First-principles data

At the r²SCAN+rVV10 level, the reaction O-AlMe(OiPr)* + N2H4 → O-Al(OiPr)(NHNH2)* + CH4 (co-reactant's ligand exchange; following O-H* + AlMe2(OiPr) → O-AlMe(OiPr)* + CH4; the grafted Al is bonded to one O and one OH of the surface) on α-cristobalite SiO2(101) surface with 4.9 single silanol groups/nm² (cell area 1.63 nm²) shows a ΔZPE (adsorbed reactants → transition state) of -0.15 eV, a zero-point vibrational energy (ZPVE) correction to the transition state energy with respect to the isolated reactants of -0.05 eV and a reaction zero-point energy change ΔZPE (infinitely separated reactants to infinitely separated products) of 0.00 eV.
According to r²SCAN+rVV10, the etch step (*Ge)2GeI2 + I(g) → (*Ge)GeI3 + *Ge• (I• breaking the Ge-Ge back bond; once the site has reacted with 1 HI) on mono-H-terminated Ge(100)-(2×1) (one H bonded to each dimer atom) (1.28 nm² supercell) (remark: a structure isn't fully relaxed; its electronic state is in doubt; the saddle may be that of another motion) has a zero-point correction to the activation barrier (from an intermediate) of 0.00 eV.